First-principles data

monoclinic calcium gold nitride Ca$_6$Au$_3$N [P2$_1$/c, #14] by r2SCAN meta-GGA => states at the Fermi level per eV per atom of its element (Ca 3d) 0.31, states at the Fermi level per eV per atom of its element (Au 5d) 0.019, states at the Fermi level per eV per atom of its element (N 2p) 0.13